Relaxed structures from a DFT study of Ti on Ge's site at the Lomer edge dislocation in Ge (Fd-3m)

They can include metastable forms and reference structures, such as a clean host or a free molecule. Learned potentials proposed many of the starting structures, and made any amorphous part.

The defect in the dipole's cell (Ge559Ti, charge -2), relaxed in r2SCAN:
560
Lattice="19.962 -20.1924 -2.0262 19.9653 20.1924 1.9898 0 0 16.0607" pbc="T T T"
Ge 20.044 -18.032 -0.02
Ge 22.149 -16.584 -0.022
Ge 18.162 -16.547 -0.018
Ge 20.494 -12.263 -0.019
Ge 24.507 -12.266 -0.023
Ge 16.587 -12.205 -0.016
Ge 12.648 -12.091 -0.015
Ge 14.656 -10.766 -0.016
Ge 18.563 -10.784 -0.017
Ge 22.506 -10.814 -0.021
Ge 26.574 -10.841 -0.027
Ge 8.648 -6.765 -0.009
Ge 12.647 -6.767 -0.013
Ge 16.532 -6.597 -0.015
Ge 20.424 -6.468 -0.019
Ge 24.451 -6.439 -0.024
Ge 28.567 -6.311 -0.027
Ge 32.663 -6.318 -0.032
Ge 10.648 -5.469 -0.011
Ge 6.782 -5.257 -0.009
Ge 14.515 -5.259 -0.014
Ge 18.376 -5.048 -0.017
Ge 22.37 -5.005 -0.021
Ge 34.813 -4.956 -0.036
Ge 26.423 -4.943 -0.024
Ge 30.623 -4.789 -0.03
Ge 9.407 -1.299 -0.01
Ge 11.905 -1.302 -0.012
Ge 5.632 -0.818 -0.006
Ge 15.69 -0.815 -0.015
Ge 1.602 -0.743 -0.002
Ge 19.771 -0.704 -0.02
Ge 27.819 -0.724 -0.026
Ge 37.494 -0.694 -0.039
Ge 33.39 -0.573 -0.033
Ge 24.116 -0.354 -0.022
Ge 22.233 -3.52 1.949
Ge 24.164 -2.003 1.914
Ge 26.742 3.824 1.948
Ge 19.679 -19.438 1.988
Ge 22.337 -15.151 1.986
Ge 18.355 -15.128 1.99
Ge 20.395 -13.692 1.988
Ge 24.428 -13.731 1.983
Ge 16.514 -13.581 1.991
Ge 10.64 -9.427 1.995
Ge 14.663 -9.422 1.992
Ge 18.57 -9.384 1.989
Ge 22.512 -9.36 1.985
Ge 26.578 -9.341 1.981
Ge 30.609 -9.336 1.979
Ge 8.629 -8.099 1.997
Ge 12.655 -8.102 1.994
Ge 16.591 -7.974 1.991
Ge 20.505 -7.904 1.985
Ge 24.515 -7.909 1.981
Ge 28.59 -7.824 1.98
Ge 10.652 -4.166 1.996
Ge 6.872 -3.893 1.998
Ge 14.436 -3.895 1.995
Ge 18.208 -3.624 1.985
Ge 26.297 -3.492 1.993
Ge 34.954 -3.496 1.974
Ge 30.642 -3.277 1.997
Ge 8.879 -2.591 1.996
Ge 12.428 -2.594 1.996
Ge 5.186 -2.214 2.001
Ge 16.124 -2.215 1.993
Ge 20.088 -2.129 1.978
Ge 37.145 -2.109 1.969
Ge 28.316 -2.028 1.995
Ge 32.982 -1.98 1.981
Ge 8.272 1.976 2
Ge 13.018 1.973 1.992
Ge 4.103 2.117 2.006
Ge 17.177 2.117 1.985
Ge 21.17 2.166 1.972
Ge 24.926 2.193 2.006
Ge 36.05 2.22 1.973
Ge 28.785 2.534 1.951
Ge 32.351 2.599 1.981
Ge 10.643 3.244 1.996
Ge 6.298 3.502 2.002
Ge 14.984 3.503 1.991
Ge 19.077 3.62 1.989
Ge 22.986 3.723 2.027
Ge 34.364 3.903 1.974
Ge 30.549 4.144 1.961
Ge 8.621 7.829 1.999
Ge 12.664 7.828 1.995
Ge 16.736 7.928 1.991
Ge 20.742 7.942 1.987
Ge 24.656 7.986 1.981
Ge 28.581 8.098 1.978
Ge 10.644 9.338 1.997
Ge 14.672 9.351 1.994
Ge 18.733 9.385 1.988
Ge 22.683 9.407 1.985
Ge 26.582 9.43 1.981
Ge 30.598 9.423 1.978
Ge 24.733 13.593 1.982
Ge 16.821 13.743 1.991
Ge 20.853 13.705 1.986
Ge 22.891 15.139 1.984
Ge 18.911 15.162 1.988
Ge 20.051 -18.032 3.995
Ge 22.153 -16.583 3.993
Ge 18.172 -16.545 3.998
Ge 20.494 -12.263 3.995
Ge 24.506 -12.267 3.991
Ge 16.587 -12.207 3.999
Ge 12.647 -12.097 3.996
Ge 14.653 -10.77 3.996
Ge 18.562 -10.785 3.996
Ge 22.505 -10.814 3.992
Ge 26.574 -10.843 3.988
Ge 8.648 -6.767 4.005
Ge 12.645 -6.771 4.004
Ge 16.531 -6.598 3.997
Ge 20.428 -6.458 3.98
Ge 24.439 -6.445 3.989
Ge 28.567 -6.315 3.991
Ge 32.666 -6.321 3.991
Ge 10.647 -5.47 4.003
Ge 6.783 -5.258 4.006
Ge 14.513 -5.262 4.002
Ge 18.374 -5.046 3.993
Ge 22.375 -4.984 3.964
Ge 26.413 -4.96 3.991
Ge 34.813 -4.955 3.981
Ge 30.625 -4.796 3.998
Ge 9.402 -1.302 4.005
Ge 11.897 -1.303 4.003
Ge 5.63 -0.817 4.009
Ge 15.667 -0.818 3.999
Ge 1.601 -0.743 4.013
Ge 19.699 -0.737 3.991
Ge 23.726 -0.7 3.984
Ge 37.492 -0.692 3.977
Ge 27.823 -0.582 3.973
Ge 33.385 -0.556 3.984
Ge 7.861 0.561 4.007
Ge 13.435 0.561 4.001
Ge 3.754 0.702 4.013
Ge 17.54 0.706 3.994
Ge 21.576 0.767 3.985
Ge 25.587 0.837 4.006
Ge 35.613 0.825 3.982
Ge 29.343 1.292 3.989
Ge 31.838 1.303 3.987
Ge 10.643 4.778 4.004
Ge 6.437 4.963 4.01
Ge 14.845 4.961 3.999
Ge 18.896 5.047 3.998
Ge 22.847 5.113 4.027
Ge 26.715 5.222 3.971
Ge 34.465 5.265 3.983
Ge 30.586 5.453 3.973
Ge 8.594 6.313 4.006
Ge 12.69 6.313 4.002
Ge 16.81 6.464 4
Ge 20.817 6.531 4.006
Ge 24.724 6.609 3.986
Ge 28.582 6.743 3.97
Ge 32.587 6.758 3.976
Ge 14.677 10.849 4.003
Ge 18.741 10.835 3.997
Ge 22.688 10.803 3.992
Ge 26.588 10.772 3.989
Ge 24.663 12.22 3.99
Ge 16.739 12.281 3.999
Ge 20.755 12.278 3.993
Ge 12.669 12.365 4.004
Ge 19.099 16.594 3.997
Ge 23.078 16.556 3.992
Ge 21.2 18.043 3.995
Ge 19.681 -19.438 6.003
Ge 22.338 -15.15 6.002
Ge 18.359 -15.126 6.006
Ge 20.397 -13.69 6.004
Ge 24.428 -13.731 5.999
Ge 16.519 -13.578 6.009
Ge 10.633 -9.443 6.011
Ge 14.66 -9.427 6.007
Ge 18.571 -9.38 5.999
Ge 22.507 -9.362 6
Ge 26.575 -9.342 5.995
Ge 30.608 -9.339 5.995
Ge 8.631 -8.1 6.013
Ge 12.649 -8.111 6.009
Ge 16.588 -7.975 6.005
Ge 20.507 -7.897 5.992
Ge 24.509 -7.913 5.997
Ge 28.588 -7.828 5.996
Ge 10.647 -4.167 6.011
Ge 6.868 -3.894 6.013
Ge 14.428 -3.897 6.009
Ge 18.188 -3.634 6.004
Ge 22.167 -3.594 5.997
Ge 26.268 -3.503 5.998
Ge 34.949 -3.493 5.988
Ge 30.609 -3.248 5.995
Ge 8.874 -2.592 6.012
Ge 12.422 -2.595 6.011
Ge 5.184 -2.214 6.016
Ge 16.112 -2.214 6.007
Ge 20.065 -2.143 5.999
Ge 24.079 -2.104 6
Ge 37.141 -2.107 5.984
Ge 28.233 -1.975 5.995
Ge 32.974 -1.971 5.991
Ge 8.273 1.976 6.015
Ge 13.018 1.974 6.008
Ge 4.105 2.118 6.021
Ge 17.18 2.117 6.002
Ge 21.189 2.159 5.998
Ge 25.13 2.227 6.011
Ge 36.064 2.223 5.989
Ge 28.822 2.592 5.994
Ge 32.373 2.597 5.991
Ge 10.644 3.244 6.012
Ge 6.299 3.502 6.017
Ge 14.986 3.503 6.008
Ge 19.089 3.614 6.005
Ge 23.056 3.658 6.005
Ge 26.818 3.896 6.003
Ge 34.379 3.902 5.991
Ge 30.595 4.166 5.993
Ge 8.622 7.828 6.014
Ge 12.665 7.827 6.01
Ge 16.739 7.927 6.006
Ge 20.74 7.949 6.01
Ge 24.665 7.984 5.995
Ge 28.579 8.087 5.983
Ge 10.645 9.336 6.012
Ge 14.674 9.348 6.009
Ge 18.732 9.39 6.007
Ge 22.688 9.404 5.997
Ge 26.587 9.43 5.996
Ge 30.595 9.416 5.985
Ge 24.734 13.592 5.998
Ge 16.821 13.745 6.006
Ge 20.854 13.704 6.002
Ge 22.892 15.139 5.999
Ge 18.912 15.162 6.004
Ge 20.051 -18.032 8.011
Ge 22.153 -16.583 8.008
Ge 18.172 -16.544 8.012
Ge 20.493 -12.262 8.013
Ge 24.505 -12.266 8.007
Ge 16.591 -12.2 8.015
Ge 12.648 -12.096 8.023
Ge 14.655 -10.767 8.019
Ge 18.568 -10.774 8.014
Ge 22.503 -10.813 8.01
Ge 26.572 -10.842 8.004
Ge 8.646 -6.767 8.021
Ge 12.642 -6.772 8.015
Ge 16.525 -6.602 8.014
Ge 20.408 -6.484 8.011
Ge 24.435 -6.454 8.006
Ge 28.561 -6.314 8.003
Ge 32.657 -6.315 7.998
Ge 10.645 -5.471 8.019
Ge 6.781 -5.258 8.021
Ge 14.509 -5.263 8.015
Ge 18.368 -5.052 8.013
Ge 22.35 -5.027 8.008
Ge 26.405 -4.96 8.006
Ge 34.808 -4.953 7.995
Ge 30.609 -4.782 8
Ge 9.4 -1.303 8.02
Ge 11.895 -1.304 8.018
Ge 5.631 -0.817 8.024
Ge 15.663 -0.819 8.015
Ge 1.602 -0.743 8.028
Ge 19.69 -0.745 8.01
Ge 23.72 -0.695 8.009
Ge 37.494 -0.692 7.992
Ge 27.819 -0.563 8.004
Ge 33.388 -0.555 7.998
Ge 7.861 0.561 8.022
Ge 13.432 0.561 8.017
Ge 3.755 0.702 8.028
Ge 17.537 0.703 8.01
Ge 21.567 0.759 8.009
Ge 25.591 0.823 8.007
Ge 35.617 0.826 7.996
Ge 29.355 1.303 8.002
Ge 31.849 1.308 8
Ge 10.643 4.778 8.02
Ge 6.438 4.963 8.025
Ge 14.847 4.963 8.014
Ge 18.903 5.044 8.011
Ge 22.874 5.075 8.007
Ge 26.735 5.274 8.004
Ge 34.47 5.267 8
Ge 30.601 5.472 8.001
Ge 8.594 6.313 8.022
Ge 12.691 6.313 8.017
Ge 16.814 6.463 8.014
Ge 20.837 6.512 8.009
Ge 24.721 6.614 8.005
Ge 28.603 6.773 8.003
Ge 32.6 6.77 7.999
Ge 14.679 10.846 8.019
Ge 18.737 10.841 8.011
Ge 22.693 10.798 8.007
Ge 26.592 10.771 8.004
Ge 24.665 12.218 8.005
Ge 16.737 12.284 8.014
Ge 20.758 12.275 8.008
Ge 12.671 12.359 8.021
Ge 19.095 16.596 8.012
Ge 23.076 16.557 8.007
Ge 21.197 18.045 8.01
Ge 19.679 -19.439 10.017
Ge 22.337 -15.151 10.017
Ge 18.356 -15.127 10.022
Ge 20.395 -13.691 10.02
Ge 24.427 -13.731 10.014
Ge 16.516 -13.577 10.023
Ge 10.641 -9.427 10.029
Ge 14.664 -9.42 10.025
Ge 18.573 -9.379 10.027
Ge 22.508 -9.362 10.02
Ge 26.575 -9.342 10.013
Ge 30.608 -9.338 10.007
Ge 8.629 -8.099 10.029
Ge 12.655 -8.101 10.026
Ge 16.591 -7.971 10.025
Ge 20.509 -7.896 10.032
Ge 24.509 -7.913 10.018
Ge 28.588 -7.829 10.009
Ge 10.647 -4.167 10.027
Ge 6.868 -3.894 10.029
Ge 14.428 -3.898 10.024
Ge 18.188 -3.634 10.022
Ge 22.167 -3.594 10.019
Ge 26.267 -3.503 10.013
Ge 34.948 -3.493 10.003
Ge 30.61 -3.249 10.007
Ge 8.874 -2.592 10.028
Ge 12.422 -2.595 10.026
Ge 5.184 -2.214 10.031
Ge 16.111 -2.215 10.023
Ge 20.064 -2.143 10.022
Ge 24.079 -2.105 10.019
Ge 37.142 -2.108 9.998
Ge 28.234 -1.975 10.013
Ge 32.974 -1.971 10.004
Ge 8.273 1.976 10.03
Ge 13.018 1.974 10.024
Ge 4.106 2.117 10.036
Ge 17.181 2.116 10.018
Ge 21.189 2.158 10.02
Ge 25.131 2.227 10.001
Ge 36.065 2.223 10.004
Ge 28.823 2.592 10.01
Ge 32.374 2.597 10.01
Ge 10.644 3.244 10.027
Ge 6.3 3.502 10.032
Ge 14.987 3.502 10.021
Ge 19.09 3.613 10.019
Ge 23.056 3.657 10.01
Ge 26.818 3.897 10.005
Ge 34.379 3.902 10.007
Ge 30.595 4.166 10.009
Ge 8.62 7.828 10.029
Ge 12.665 7.826 10.025
Ge 16.739 7.926 10.02
Ge 20.74 7.949 10.006
Ge 24.665 7.984 10.015
Ge 28.579 8.087 10.024
Ge 10.643 9.334 10.027
Ge 14.675 9.346 10.024
Ge 18.732 9.389 10.013
Ge 22.688 9.404 10.017
Ge 26.588 9.43 10.013
Ge 30.596 9.416 10.018
Ge 24.733 13.592 10.012
Ge 16.817 13.746 10.022
Ge 20.852 13.705 10.015
Ge 22.89 15.139 10.014
Ge 18.909 15.163 10.018
Ge 20.044 -18.033 12.026
Ge 22.148 -16.584 12.023
Ge 18.162 -16.547 12.028
Ge 20.494 -12.263 12.028
Ge 24.506 -12.267 12.023
Ge 16.587 -12.205 12.031
Ge 12.648 -12.091 12.034
Ge 14.656 -10.765 12.032
Ge 18.563 -10.783 12.031
Ge 22.505 -10.814 12.027
Ge 26.574 -10.843 12.02
Ge 8.647 -6.766 12.037
Ge 12.647 -6.767 12.034
Ge 16.533 -6.596 12.033
Ge 20.429 -6.457 12.043
Ge 24.439 -6.445 12.024
Ge 28.568 -6.315 12.015
Ge 32.666 -6.322 12.006
Ge 10.647 -5.469 12.035
Ge 6.782 -5.257 12.037
Ge 14.515 -5.259 12.034
Ge 18.376 -5.044 12.035
Ge 26.415 -4.961 12.021
Ge 34.813 -4.957 12.008
Ge 30.625 -4.796 12.004
Ge 9.402 -1.302 12.036
Ge 11.897 -1.303 12.034
Ge 5.631 -0.817 12.039
Ge 15.667 -0.818 12.03
Ge 1.601 -0.743 12.043
Ge 19.699 -0.738 12.03
Ge 23.726 -0.701 12.034
Ge 37.492 -0.692 12.007
Ge 27.823 -0.582 12.034
Ge 33.385 -0.556 12.012
Ge 7.861 0.56 12.037
Ge 13.435 0.561 12.032
Ge 3.755 0.702 12.043
Ge 17.54 0.705 12.027
Ge 21.576 0.767 12.034
Ge 25.587 0.835 12.005
Ge 35.614 0.824 12.009
Ge 29.343 1.292 12.014
Ge 31.839 1.303 12.014
Ge 10.642 4.778 12.035
Ge 6.436 4.963 12.04
Ge 14.845 4.961 12.029
Ge 18.896 5.046 12.024
Ge 22.847 5.113 11.986
Ge 26.715 5.222 12.038
Ge 34.467 5.268 12.014
Ge 30.587 5.453 12.028
Ge 8.594 6.313 12.037
Ge 12.69 6.312 12.032
Ge 16.81 6.463 12.028
Ge 20.816 6.53 12.01
Ge 24.724 6.609 12.024
Ge 28.582 6.743 12.036
Ge 32.588 6.759 12.022
Ge 14.678 10.847 12.029
Ge 18.741 10.835 12.024
Ge 22.688 10.804 12.022
Ge 26.588 10.773 12.02
Ge 24.663 12.221 12.021
Ge 16.739 12.28 12.027
Ge 20.754 12.278 12.022
Ge 12.67 12.361 12.028
Ge 19.096 16.595 12.027
Ge 23.076 16.556 12.022
Ge 21.197 18.044 12.025
Ge 22.375 -4.984 12.054
Ge 19.68 -19.439 14.033
Ge 22.336 -15.151 14.032
Ge 18.354 -15.129 14.036
Ge 20.394 -13.692 14.034
Ge 24.427 -13.732 14.03
Ge 16.514 -13.58 14.038
Ge 10.639 -9.428 14.042
Ge 14.663 -9.421 14.039
Ge 18.57 -9.384 14.037
Ge 22.512 -9.359 14.034
Ge 26.578 -9.34 14.026
Ge 30.609 -9.337 14.023
Ge 8.628 -8.099 14.044
Ge 12.655 -8.102 14.041
Ge 16.591 -7.973 14.039
Ge 20.506 -7.904 14.039
Ge 24.515 -7.909 14.033
Ge 28.591 -7.824 14.026
Ge 10.652 -4.166 14.042
Ge 6.872 -3.893 14.045
Ge 14.438 -3.892 14.041
Ge 18.209 -3.623 14.042
Ge 26.299 -3.492 14.018
Ge 34.956 -3.498 14.016
Ge 30.643 -3.276 14.005
Ge 8.879 -2.591 14.044
Ge 12.428 -2.594 14.041
Ge 5.186 -2.214 14.046
Ge 16.125 -2.212 14.038
Ge 20.09 -2.131 14.044
Ge 37.145 -2.109 14.013
Ge 28.317 -2.027 14.013
Ge 32.983 -1.98 14.014
Ge 8.271 1.976 14.046
Ge 13.018 1.972 14.04
Ge 17.175 2.116 14.036
Ge 21.169 2.166 14.047
Ge 24.926 2.192 14.005
Ge 36.05 2.22 14.019
Ge 32.353 2.6 14.019
Ge 10.643 3.243 14.043
Ge 6.297 3.502 14.047
Ge 14.984 3.503 14.038
Ge 19.076 3.619 14.035
Ge 22.985 3.723 13.986
Ge 34.366 3.904 14.022
Ge 30.55 4.144 14.04
Ge 8.621 7.828 14.044
Ge 12.665 7.827 14.039
Ge 16.737 7.927 14.034
Ge 20.742 7.942 14.028
Ge 24.656 7.986 14.029
Ge 28.581 8.099 14.029
Ge 10.644 9.336 14.042
Ge 14.673 9.349 14.037
Ge 18.733 9.385 14.031
Ge 22.683 9.407 14.028
Ge 26.582 9.43 14.028
Ge 30.598 9.424 14.025
Ge 24.733 13.593 14.028
Ge 16.821 13.743 14.035
Ge 20.853 13.704 14.031
Ge 22.89 15.139 14.03
Ge 18.911 15.162 14.033
Ge 22.233 -3.521 14.068
Ge 24.166 -2.005 14.103
Ge 4.102 2.118 14.052
Ge 28.786 2.534 14.053
Ge 26.742 3.822 14.06
Ge 13.447 0.561 16.047
Ge 17.572 0.707 16.042
Ge 21.691 0.778 16.04
Ge 35.614 0.82 16.026
Ge 29.358 1.168 16.032
Ti 26.135 1.329 16.036
Ge 31.875 1.307 16.03
Ge 10.642 4.779 16.049
Ge 14.844 4.964 16.045
Ge 18.891 5.049 16.042
Ge 22.855 5.086 16.036
Ge 26.717 5.25 16.034
Ge 34.464 5.267 16.029
Ge 30.587 5.469 16.031
Ge 12.689 6.314 16.048
Ge 16.807 6.468 16.044
Ge 20.824 6.519 16.039
Ge 24.711 6.612 16.035
Ge 28.585 6.762 16.033
Ge 32.591 6.765 16.029
Ge 14.677 10.848 16.046
Ge 18.74 10.834 16.04
Ge 22.688 10.802 16.037
Ge 26.587 10.773 16.035
Ge 24.662 12.22 16.036
Ge 16.739 12.28 16.043
Ge 20.754 12.277 16.038
Ge 12.669 12.364 16.046
Ge 19.098 16.595 16.042
Ge 23.078 16.557 16.038
Ge 21.199 18.044 16.04
Ge 7.862 0.561 16.053
Ge 3.755 0.701 16.059
Ge 6.436 4.963 16.055
Ge 8.593 6.314 16.052
